r²SCAN on HSE06 geometries run on m-ZrO2, Co_Zr, charge +1, spin 2, about C1 symmetry, nucleus: O with 1 Co at 1.92 Å and 2 Zr at 2.08 to 2.09 Å, 1.92 Å from the atom with the most spin (remark: a lower, rearranged state exists; the ground state is unsure; in a test radical the isotropic part was over 25% off the all-electron value) finished: isotropic ¹⁷O hyperfine coupling a = -1.42 MHz, axial ¹⁷O hyperfine coupling b (A∥ = a + 2b) = 2.32 MHz
PBEsol on HSE06 geometries run on hafnium oxide (HfO2) (Pca2_1), Ti_Hf-Sc_Hf complex, charge 0, spin 1/2, about C1 symmetry, nucleus: O with 3 Hf at 2.02 to 2.20 Å, 2.59 Å from the atom with the most spin (remark: a lower, rearranged state exists; the electron may be partly the host's own) finished: isotropic ¹⁷O hyperfine coupling a = -8.40 MHz, axial ¹⁷O hyperfine coupling b (A∥ = a + 2b) = -16.9 MHz, quadrupole coupling eQVzz/h of ¹⁷O = 1.78 MHz, net spin on the atom (in its Voronoi cell) = 0.107 electrons
HSE06 run on α-Al2O3, Zr_Al-C_Al complex, charge +1, spin 1/2, about C3 symmetry, nucleus: O with 4 Al at 1.84 to 2.00 Å, 3.86 Å from the atom with the most spin, mean of 3 alike (remark: this charge is never the stable one) finished: isotropic ¹⁷O hyperfine coupling a = -6.23 MHz, axial ¹⁷O hyperfine coupling b (A∥ = a + 2b) = -0.79 MHz, quadrupole coupling eQVzz/h of ¹⁷O = 2.64 MHz, field-gradient asymmetry η = 0.56, net spin on the atom (in its Voronoi cell) = 0.005 electrons, net s spin on the atom (in its PAW sphere) = 0.001 electrons